| Crystal | Case | Functional | Remark | Gain in integrated IR intensity per cell, taken as that of one line of matching height [km/mol] |
|---|---|---|---|---|
| clean Mo(110) | gain peak (mostly the antisymmetric deformation of CH3 bonded to three Mo) in the infrared difference spectrum (after less before, reacting groups only, field normal to the surface, 20 cm-1 line width) of the step Pt(MeCp)Me3 → Pt(MeCp)Me2* + Me*, slab model with a cell area of 1.1 nm² | r²SCAN+rVV10 | not checked against measurements; other bonds also changed, which the equation doesn't show; the product may have lower forms | 2.7 |
| β-Si$_3$N$_4$(10$\bar{1}$0) with NH$_2$ and NH coverages of 4.5 and 4.5 nm⁻² | gain peak (mostly the antisymmetric N-C stretch of CH3 bonded to N) in the infrared difference spectrum (after less before, reacting groups only, field normal to the surface, 20 cm-1 line width) of the step N-H* + Hf(NMe2)4 → N-Hf(NMe2)3* + HNMe2, slab model with a cell area of 1.3 nm² | r²SCAN+rVV10 | not checked against measurements; the product may have lower forms | 18 |
| clean Ru(0001) | gain peak (mostly the antisymmetric C-H stretch of CH3 bonded to Ga) in the infrared difference spectrum (after less before, reacting groups only, field normal to the surface, 20 cm-1 line width) of the step GaMe3 → GaMe2* + Me*, slab model with a cell area of 1.0 nm² | r²SCAN+rVV10 | not checked against measurements; the product may have lower forms | 3.7 |
| OH-terminated α-cristobalite SiO$_2$(101) with 4.9 single Si-OH groups per nm² | gain peak (mostly the umbrella of CH3 bonded to N) in the infrared difference spectrum (after less before, reacting groups only, field normal to the surface, 20 cm-1 line width) of the step O-H* + Mo(NMe2)4 → O-Mo(NMe2)3* + HNMe2, slab model with a cell area of 1.6 nm² | r²SCAN+rVV10 | not checked against measurements; the product may have lower forms | 1.4 |
| hydroxylated α-Al$_2$O$_3$(0001) with a bridging OH density of 15.3 nm⁻² | gain peak (mostly the antisymmetric C-H stretch of CH3 bonded to C) in the infrared difference spectrum (after less before, reacting groups only, field normal to the surface, 20 cm-1 line width) of the step O-H* + Ru(EtCp)2 → O-Ru(EtCp)* + EtCpH, slab model with a cell area of 1.4 nm² | r²SCAN+rVV10 | not checked against measurements; the product may have lower forms | 10 |
| Si(110) surface with all other sites capped by H | gain peak (mostly the Si-H stretch of SiH bonded to three Si; the higher in wavenumber of 2 such) in the infrared difference spectrum (after less before, reacting groups only, field normal to the surface, 20 cm-1 line width) of the step GaCl3(g) → GaCl2* + Cl* (at two bonded surface atoms (bare Si and bare Si)), slab model with a cell area of 1.3 nm² | r²SCAN+rVV10 | not checked against measurements; the product may have lower forms | 11 |
| Ge(110) surface with all other sites capped by H | gain peak (mostly the Ge-H stretch of GeH bonded to three Ge) in the infrared difference spectrum (after less before, reacting groups only, field normal to the surface, 20 cm-1 line width) of the step BH3(g) → BH2* + H* (at two bonded surface atoms (bare Ge and bare Ge)), slab model with a cell area of 1.4 nm² | r²SCAN+rVV10 | not checked against measurements; the product may have lower forms | 16 |
| clean Ir(111) | gain peak (mostly the symmetric C-H stretch of CH3 bonded to Ga) in the infrared difference spectrum (after less before, reacting groups only, field normal to the surface, 20 cm-1 line width) of the step GaMe3 → GaMe2* + Me*, slab model with a cell area of 1.0 nm² | r²SCAN+rVV10 | not checked against measurements; the product may have lower forms | 9.0 |